DFT results

CH3_ad on the RhAl(110) facet terminated by both Al and Rh and already bearing Al(CH3) at a surface density of 5.9 nm⁻², slab cell with a surface area of 1.01 nm² by rev-vdW-DF2 (remark: the layer rearranges into a higher form than its reference, and a lower one may exist) -> shortest bond from adsorbate C to surface Rh 2.18 Å, C-H bond length within the adsorbate 1.10 Å
chd adsorbed on Rh(111) precovered with 1.3 hfac per nm², 1.57 nm² cell, chd: 1,3-cyclohexadiene, hfac: hexafluoroacetylacetonate by rev-vdW-DF2 -> shortest bond from adsorbate C to surface Rh 2.13 Å, shortest bond from adsorbate H to surface Rh 2.00 Å, longest C-C bond length within the adsorbate 1.52 Å